DFT results

When C14H12Br2N2Pb in C2/c is calculated with r²SCAN+rVV10, the ρ_calc is 2.59 g cm⁻³.
We ran r2SCAN on PuSn₃ in Pm3̄m, cubic and found that its ρ_calc is 9.77 g cm⁻³. In experiments on PuSn3 (Pm-3m), the density is 9.96 g/cm³ (AuCu3 type, X-ray density).
When BaBiInO₆Sr in P4₂/nnm, tetragonal is calculated with r2SCAN, the ρ_calc is 7.27 g cm⁻³.
We ran r2SCAN on In₆Ir in P4/mmm, tetragonal (remark: elastically unstable) and found that its ρ_calc is 8.68 g cm⁻³.
When Sb₅TiU₃ in P6₃/mcm, hexagonal is calculated with r²SCAN+rVV10, the ρ_calc is 10 g cm⁻³.
We ran r2SCAN on O₁₀Sn₂Ti₃ in Cmm2, orthorhombic and found that its ρ_calc is 5.40 g cm⁻³.
We ran r²SCAN+rVV10 on Au₂GaInTe₄ in I4̄2m, tetragonal and found that its ρ_calc is 7.25 g cm⁻³.
When Ba₅Ca₂Nb₃O₁₅ in I4/m, tetragonal is calculated with r2SCAN, the ρ_calc is 5.67 g cm⁻³.
We ran r²SCAN+rVV10 on C₂H₇N₄NaO₂ in Pnma, orthorhombic and found that its ρ_calc is 1.70 g cm⁻³.
We ran r2SCAN on Ba₂InSn₃Zn₄ in P4̄m2, tetragonal and found that its ρ_calc is 6.58 g cm⁻³.
When V3Cr in Immm is calculated with r2SCAN (remark: elastically unstable), the ρ_calc is 6.69 g cm⁻³.
When La2RhAgBi4 in P-4m2 is calculated with r²SCAN+rVV10, the ρ_calc is 10.1 g cm⁻³.
When O₃OsPb in Fd3̄m, cubic is calculated with r2SCAN, the ρ_calc is 10.7 g cm⁻³.
We ran r2SCAN on Al₆Ca₄O₁₆W in I4̄, tetragonal and found that its ρ_calc is 3.13 g cm⁻³.
When C9H10ClNO3 in Cc is calculated with r²SCAN+rVV10 (remark: elastically unstable), the ρ_calc is 1.62 g cm⁻³.
We ran r²SCAN+rVV10 on (NH4)2Mg3(SO4)3(OH)2·2H2O in Cmc21 and found that its ρ_calc is 2.37 g cm⁻³.
We ran r²SCAN+U on CrPaSi2O8 in I-4m2 and found that its ρ_calc is 5.71 g cm⁻³.
We ran r2SCAN on Pt₄Sc₃Zr in I4/mmm, tetragonal and found that its ρ_calc is 11.6 g cm⁻³.
When AsS₂ in C2/m, monoclinic is calculated with r²SCAN+rVV10, the ρ_calc is 3.58 g cm⁻³.
We ran r2SCAN on AgF₅Zr in Immm, orthorhombic and found that its ρ_calc is 3.91 g cm⁻³.
We ran r²SCAN+rVV10 on Sr2GaAsSe5 in Cmc21 and found that its ρ_calc is 5.15 g cm⁻³.
We ran r²SCAN+U on Nb₂O₆V in P4₂/mnm, tetragonal and found that its ρ_calc is 5.32 g cm⁻³.
When Ca₆RuTe₂ in P6̄2m, hexagonal is calculated with r²SCAN+rVV10, the ρ_calc is 3.74 g cm⁻³.
We ran r2SCAN on FeZn2 in Cmcm and found that its ρ_calc is 7.91 g cm⁻³.
We ran r2SCAN on Al₃LaRu₂ in Cmcm, orthorhombic and found that its ρ_calc is 6.29 g cm⁻³.
We ran r2SCAN on Sr2MgCrN4 in Pmmn (remark: elastically unstable) and found that its ρ_calc is 4.25 g cm⁻³.
We ran r2SCAN on FLuO₃Se in P2₁/m, monoclinic (remark: elastically unstable) and found that its ρ_calc is 5.56 g cm⁻³.
When CuP₃Pd₄Y₂ in P4̄m2, tetragonal is calculated with r2SCAN, the ρ_calc is 7.54 g cm⁻³.
We ran r2SCAN on CaF₅Zn in C2/c, monoclinic and found that its ρ_calc is 3.34 g cm⁻³.
We ran r²SCAN+U+rVV10 on Br₄CsFe in Pnma, orthorhombic and found that its ρ_calc is 3.84 g cm⁻³.
We ran r2SCAN on Ca₂In₁₇ in R3̄m, rhombohedral and found that its ρ_calc is 6.57 g cm⁻³.
We ran r²SCAN+rVV10 on C₂₈H₂₄Co₂N₆O₁₂ in P1̄, triclinic and found that its ρ_calc is 1.86 g cm⁻³.